crystal; space group; case; method; remark; result
monoclinic TaVSe₅; Pm; -; HSE06+D3(BJ); doubtful: the step to a band edge, which was taken from another method's bands, may not hold here; calculated band gap 0.00 eV
rhombohedral InGaN₂; R3m; uniaxially strained by +1% along [0001]; PET-OMat-S (machine-learned potential); -; "energy relative to the unstrained structure 1.095 meV/atom; axial stress under uniaxial loading (tensile positive) 2.581 GPa"